Calculated properties

Q: What does r2SCAN with HSE06 band edges give for a N_i center in wurtzite aluminium nitride (under the most favorable growth conditions for the defect)?
A: The formation energy with Fermi level at valence band top (charge -3) is 18.91 eV.

Task: estimate the r2SCAN with HSE06 band edges result for a N_S center in Ga5As3S3 in Pmm2, no. 25 (2h position, fractional coordinates 0.5, 0.34, 0.27, optimal growth conditions for forming this defect) (remark: further charges may be stable).
Answer: formation energy with Fermi level at valence band top (charge 0) 2.65 eV and formation energy with Fermi level at valence band top (charge -1) 2.70 eV